First-principles data

PET-OMat-S (machine-learned potential) run on NbCo₄Ge₃ in I4/mmm finished: bulk modulus = 176 GPa
GGA-PBEsol run on Mg2ZnBN3 in P63/mmc finished: bulk modulus = 117 GPa
vdW-DF-cx run on LiNbF₆ in R-3 (remark: doubtful: it relaxed to a cell whose proportions differ from the given one's by over 8%) finished: bulk modulus = 17 GPa
HSE06 hybrid DFT run on TaW₂ in P6₃/mmc finished: bulk modulus = 276 GPa
SevenNet-l3i5 (machine-learned potential) run on NiTa₂Ge₂ in C2/m finished: bulk modulus = 186 GPa
PET-OMat-S (machine-learned potential) run on Cd4Se2STe in I-42m finished: bulk modulus = 44 GPa
GGA-PBEsol run on YZn4Ga2 in Cmmm, at 5 GPa finished: bulk modulus = 109 GPa
r2SCAN meta-GGA run on SrMnIn₃ in Pm-3m finished: bulk modulus = 43 GPa
GGA-PBEsol run on Ti₅Pb in Cmmm finished: bulk modulus = 114 GPa
PET-MAD-S 1.6 (machine-learned potential) run on ScAl₆GaN₈ in P3m1 finished: bulk modulus = 187 GPa
GGA-PBEsol run on HfZrAl in P6₃/mmc finished: bulk modulus = 114 GPa
PET-OMAD-S (machine-learned potential) run on Ca4PS2Cl in I4/mmm finished: bulk modulus = 52 GPa
MACE-MPA-0 (machine-learned potential) run on Au₄NiCd in P4/mmm finished: bulk modulus = 117 GPa
SevenNet-l3i5 (machine-learned potential) run on YVO₃ in Pm-3m finished: bulk modulus = 159 GPa
r2SCAN meta-GGA run on Pb₄CdS₂Se₃ in R-3m finished: bulk modulus = 57 GPa
GGA-PBEsol run on ScAgCd₂ in Fm-3m finished: bulk modulus = 86 GPa
r2SCAN+rVV10 run on CdGeBr₄ in C2/m finished: bulk modulus = 20 GPa
MACE-MPA-0 (machine-learned potential) run on TaMnIr₆ in P4/mmm finished: bulk modulus = 331 GPa
PET-OMAD-S (machine-learned potential) run on Zr₂V₂C₃ in R3m finished: bulk modulus = 183 GPa
HSE06 hybrid DFT run on Fe₃As in P6₃/mmc finished: bulk modulus = 130 GPa
HSE06 hybrid DFT run on A15 V₃Au in Pm-3n finished: bulk modulus = 213 GPa
GGA-PBEsol run on MgCdPd₄Ga₂ in P4/mmm finished: bulk modulus = 144 GPa
PET-OMat-S (machine-learned potential) run on Mn4FeAl5 in P4/mmm (remark: doubtful: it relaxed to a cell whose proportions differ from the given one's by over 8%) finished: bulk modulus = 142 GPa
PET-OMat-S (machine-learned potential) run on HgSnBi₂ in P4₂/mmc (remark: doubtful: it relaxed to a cell whose proportions differ from the given one's by over 8%) finished: bulk modulus = 45 GPa
r2SCAN meta-GGA run on RuCu₂ in Cmcm finished: bulk modulus = 196 GPa
GGA-PBEsol run on ZnNi₅ in Cmmm finished: bulk modulus = 210 GPa
MACE-MPA-0 (machine-learned potential) run on Ta₃IrNi₃Si₅ in R3m finished: bulk modulus = 170 GPa
GGA-PBEsol run on V₅Pb in Cmmm finished: bulk modulus = 173 GPa
MACE-MPA-0 (machine-learned potential) run on CaIrGa₆ in P4/mmm finished: bulk modulus = 67 GPa
MACE-MPA-0 (machine-learned potential) run on La₂Ni₂Ag in Cmmm finished: bulk modulus = 54 GPa
HSE06 hybrid DFT run on Cd₂Zn₂STe₃ in R3m, on the lattice of Mg2Zn2STe3 finished: bulk modulus = 52 GPa
MACE-MPA-0 (machine-learned potential) run on Pd₃Co₄Ni in Pm finished: bulk modulus = 179 GPa